DFT results

DFT-HSE06 gives triclinic Al3In3PAs5 in P1, No. 1 a theoretical widest DOS gap near the Fermi level E_F of 1.539 eV and a theoretical E_LUMO − E_HOMO of 1.539 eV.
DFT-PBEsol predicts that a neutral Zr vacancy in ZrTi4N2 in R-3m (28-atom cell, from the pure elements) (remark: doubtful: the cell, or its vacuum, may be too small for this result) has an E_form of 1.37 eV.
DFT-HSE06 gives the (100) surface plane of orthorhombic Al5NiPdCa in Imm2, No. 44 (9.8 Å film) a theoretical energy gap of 0.00 eV.
DFT-HSE06 gives a (10-10) film of KCoCl3 (about 12 Å thick (on the ordered crystal's own axes), with Na for the outermost K) a largest single-site spin moment (m_max) of 2.666 Bohr magnetons.
vdW-DF2 predicts that Mg4Se3O in Pm-3m has a median energy of optical transitions of 5.835 eV.
DFT-HSE06 predicts that a Si substitutional on C (site 1 of 2) in trigonal Nb4Ta3C2N5 in P3m1, No. 156 (16.7% Si) has a DOS within ~0.4 eV of E_F of 0.318 states/eV per atom.
r²SCAN+D3(BJ) gives Ge substituting for N in LiBeN in P21/c (1 in 16) a net μ_spin per cell of 1 Bohr magnetons and a largest single-site spin moment (m_max) of 0.180 Bohr magnetons.
DFT-PBEsol predicts that an Au substitutional on Mg in pyrite-type MgO2 (1 in 16) has a substitution energy E_sub of 7.64 eV.
HSEsol gives the (101) surface plane of tetragonal CuSr2 in I4/mcm, No. 140 (5.1 Å film) (remark: doubtful: it includes the strain energy of another functional's geometry) a surface formation energy of 0.41 J m⁻².
DFT-PBEsol gives a neutral S-site vacancy (3-fold site) in tetragonal PdTi4S8 in I-4m2, No. 119 (26-atom cell, from the pure elements) an E_form of 2.12 eV.
Experiment gives CrBaO4 (Pnma) a band gap of 2.63 eV. DFT-PBEsol predicts that orthorhombic CrBaO4 in Cmcm, No. 63 has a theoretical lowest direct band-gap energy E_dir of 2.555 eV.
BLYP predicts that the (10-10) surface of La6RhSn2 in P-62m (14.7 Å film) (remark: doubtful: it includes the strain energy of another functional's geometry) has a surface formation energy of 0.58 J m⁻².